GW (G0W0@r2SCAN) run on orthorhombic zinc metasilicate (ZnSiO3) (Ibam, orthorhombic), tin-for-silicon substitution, 12.5% Sn finished: calculated maximum bandgap in the neighbourhood of the Fermi energy = 5.681 eV, calculated HOMO-LUMO gap = 5.681 eV
rMS-RPBEl run on RhP3 (Im-3) finished: density of states within about 0.4 eV of the Fermi energy = 0.123 states/eV per atom
HSE06 run on tetragonal GaZn2Sc3 (P4/mmm, tetragonal), neutral hydrogen interstitial, 24-atom cell, from the pure elements (remark: doubtful: it includes the strain energy of another functional's geometry) finished: energy of formation = -0.15 eV
SevenNet-0 (machine-learned potential) run on cubic AuSrP (001) (P213, cubic), 9.8 Å film finished: E_surf = 0.55 J/m^2
OFR2 run on tetragonal ZnSc2Y (P4/mmm, tetragonal), neutral boron interstitial, 32-atom cell finished: density of states within about 0.4 eV of the Fermi energy = 1.198 states/eV per atom
r2SCAN+D3(BJ)-ATM run on tetragonal V2TiN (100) (P4/nmm, tetragonal), 7.5 Å film finished: calculated band gap = 0.00 eV
LDA run on trigonal Zn2Rh3Zr (P-3m1, trigonal), hafnium-for-zirconium substitution, 1 in 6 (remark: doubtful: it includes the strain energy of another functional's geometry) finished: substitution energy E_sub = -0.34 eV
HSE06 run on KH2MnPO5 (Pmn21), (100) surface, 8.5 Å film (remark: not the ground state) finished: valence band maximum below the vacuum level = 6.01 eV